Simulation summary

We ran transition-state theory on RPBE with r2SCAN+rVV10's prefactor on a lone Ag adatom on 1.5% biaxially compressed Ta(110) (remark: not checked against measurements) and found that its jump rate per path along the easiest diffusion direction at 25 °C is 1.5e+08 s⁻¹, its jump rate per path along the easiest diffusion direction at 100 °C is 8.8e+08 s⁻¹, its jump rate per path along the easiest diffusion direction at 250 °C is 6.8e+09 s⁻¹ and its jump rate per path along the easiest diffusion direction at 400 °C is 2.1e+10 s⁻¹.
When an isolated C adatom on Ag(100) is calculated with transition-state theory on PBEsol (remark: the same calculation in r2SCAN+rVV10 missed its lab check on barriers; the saddle lies beneath the surface; the prefactor is assumed, and may be tenfold off), the jump rate per path along the easiest diffusion direction at 25 °C is 8.7e-05 s⁻¹, the jump rate per path along the easiest diffusion direction at 100 °C is 0.27 s⁻¹, the jump rate per path along the easiest diffusion direction at 250 °C is 2700 s⁻¹ and the jump rate per path along the easiest diffusion direction at 400 °C is 480000 s⁻¹.